DFT results

Task: estimate the WC result for Ge2STe [Cm].
Answer: calculated Eg (direct) 0.444 eV